Simulation summary

Compound  Space group  Case  Functional  Remark  Result
zirconium tantalum carbide (ZrTa3C4)  P21/m  neutral C vacancy (VC) (next to 5 Ta and 1 Zr), simulation box of 32 atoms  DFT-PBE  -  average DOS within approximately ±0.4 eV of the Fermi level 0.317 states/eV per atom
platinum telluride (PtTe)  R-3m  neutral Te-on-Pt antisite (TePt), simulation box of 28 atoms  DFT-PBEsol  -  average DOS within approximately ±0.4 eV of the Fermi level 0.466 states/eV per atom
CNZr2  P4/mmm  Hf on the Zr site (HfZr) (next to 5 C and 1 N), 8.33% Hf-doped  DFT-r2SCAN  -  average DOS within approximately ±0.4 eV of the Fermi level 0.235 states/eV per atom
GeSi2Sn  P3m1  -  rSCAN  doubtful  average DOS within approximately ±0.4 eV of the Fermi level 0.054 states/eV per atom
Ti-Rh-Cu-Al compound TiRhCu2Al8  P422  neutral O interstitial (O_i), simulation box of 24 atoms  DFT (LDA)  -  average DOS within approximately ±0.4 eV of the Fermi level 0.424 states/eV per atom
CN3Ti4  R-3m  O on the N site (ON) (site 2 of 2), 8.33% O-doped  DFT-PBEsol  -  average DOS within approximately ±0.4 eV of the Fermi level 0.359 states/eV per atom
Ag3SbO4  P-43n  -  DFT-r2SCAN  -  average DOS within approximately ±0.4 eV of the Fermi level 0.387 states/eV per atom
Mn-Au compound MnAu2  I4/mmm  neutral Au-on-Mn antisite (AuMn), simulation box of 27 atoms  DFT-PBE  -  average DOS within approximately ±0.4 eV of the Fermi level 0.397 states/eV per atom; spin polarization near the Fermi level -15.05 %; M_tot per cell 31.68 μB; largest local spin magnetic moment μ_spin 3.878 μB
lutetium nickel borocarbide (LuNi2B2C)  I4/mmm  neutral C self-interstitial (C_i), simulation box of 30 atoms  DFT (LDA)  -  average DOS within approximately ±0.4 eV of the Fermi level 0.368 states/eV per atom
Mo6CoIr  Pm-3  -  DFT (LDA)  -  average DOS within approximately ±0.4 eV of the Fermi level 1.183 states/eV per atom; spin polarization near the Fermi level -6.76 %; largest local spin magnetic moment μ_spin 1.089 μB
yttrium aluminum tin silicide (Y2Al3SnSi)  Cm  -  DFT-PBEsol  -  average DOS within approximately ±0.4 eV of the Fermi level 0.299 states/eV per atom
Sb4P3Cl3  Pm  S substituting for Cl (site 6 of 6), 16.7% S  DFT (LDA)  -  average DOS within approximately ±0.4 eV of the Fermi level 0.187 states/eV per atom
Ti-Mn-Fe compound Ti2MnFe  P4/mmm  Ru on the Fe site (RuFe), +1.5% (001) epitaxial strain, dopant fraction 1/8  DFT-PBE  -  average DOS within approximately ±0.4 eV of the Fermi level 0.727 states/eV per atom; spin polarization near the Fermi level -36.42 %; M_tot per cell 4.466 μB; largest local spin magnetic moment μ_spin 0.836 μB
titanium vanadium aluminum carbide (Ti3VAl2C2)  P3m1  N on the C site (N_C) (next to 3 Ti and 3 V), 12.5% N-doped  SCAN  -  average DOS within approximately ±0.4 eV of the Fermi level 0.426 states/eV per atom
Zr-Ti compound ZrTi2  P-6m2  -  DFT-r2SCAN  -  average DOS within approximately ±0.4 eV of the Fermi level 1.066 states/eV per atom
nickel disilicide (NiSi2)  I4/mcm  neutral Ni-on-Si antisite (NiSi), 24-atom supercell at +0.8% (001) epitaxial strain  DFT-r2SCAN  -  average DOS within approximately ±0.4 eV of the Fermi level 0.301 states/eV per atom
titanium monosilicide (TiSi)  Cmmm  neutral Si-on-Ti antisite (SiTi), simulation box of 32 atoms  DFT (LDA)  -  average DOS within approximately ±0.4 eV of the Fermi level 0.624 states/eV per atom
Pd8In2Se  P4/mmm  -  PW91  -  average DOS within approximately ±0.4 eV of the Fermi level 0.348 states/eV per atom
Ru-Rh compound Ru11Rh  Amm2  neutral Ru vacancy (VRu) (site 8 of 8), simulation box of 36 atoms  DFT-r2SCAN  -  average DOS within approximately ±0.4 eV of the Fermi level 0.867 states/eV per atom
B5GaN5P  P3m1  neutral N vacancy (VN) (site 1 of 5), simulation box of 48 atoms  r2SCAN+rVV10  -  average DOS within approximately ±0.4 eV of the Fermi level 0.045 states/eV per atom
alpha-titanium  P63/mmc  neutral C interstitial (C_i), simulation box of 36 atoms  DFT (LDA)  -  average DOS within approximately ±0.4 eV of the Fermi level 1.213 states/eV per atom
Hf-Au compound Hf2Au  I4/mmm  neutral Hf vacancy (VHf), 27-atom supercell at -0.75% (001) epitaxial strain  DFT-r2SCAN  -  average DOS within approximately ±0.4 eV of the Fermi level 0.594 states/eV per atom
calcium diazenide (CaN2)  I4/mmm  Hf on the Ca site (HfCa), 1-in-8 replacement  DFT-PBEsol  -  average DOS within approximately ±0.4 eV of the Fermi level 0.418 states/eV per atom
Ge2Si4Ti3  C222  -  DFT-PBEsol  -  average DOS within approximately ±0.4 eV of the Fermi level 0.441 states/eV per atom
silver lead oxide (Ag5Pb2O6)  P-31m  -  DFT (LDA)  -  average DOS within approximately ±0.4 eV of the Fermi level 0.124 states/eV per atom
CN7Nb8  P-3m1  neutral B interstitial (B_i), simulation box of 32 atoms  PW91  -  average DOS within approximately ±0.4 eV of the Fermi level 0.269 states/eV per atom
Li15Si4  I-43d  -  DFT-PBEsol  doubtful  average DOS within approximately ±0.4 eV of the Fermi level 0.248 states/eV per atom
tantalum niobium vanadium nitride (TaNbVN3)  P3m1  Sb on the Ta site (Sb_Ta), 1-in-4 replacement  DFT (LDA)  -  average DOS within approximately ±0.4 eV of the Fermi level 0.104 states/eV per atom
GePt4Si3  P21/m  -  DFT-r2SCAN  -  average DOS within approximately ±0.4 eV of the Fermi level 0.246 states/eV per atom
Th-Bi compound Th5Bi3  P63/mcm  Sr on the Th site (SrTh) (8-fold site), 1-in-20 replacement  DFT-r2SCAN  -  average DOS within approximately ±0.4 eV of the Fermi level 1.086 states/eV per atom
yttrium hafnium boride (Y2HfB6)  R-3m  -  DFT-r2SCAN  -  average DOS within approximately ±0.4 eV of the Fermi level 0.249 states/eV per atom; G_H 189.3 GPa; Hill-averaged Young's modulus 428.7 GPa; Γ-point frequency of the computational cell's topmost phonon branch 741.3 cm⁻¹; energy of mixing ΔE_mix (reference states: YB2 and HfB2, both in space group P6/mmm) 43.12 meV per atom; Poisson's ratio (Hill) 0.132
SSeZr  P-6m2  -  PBE+D3(BJ)  -  average DOS within approximately ±0.4 eV of the Fermi level 0.294 states/eV per atom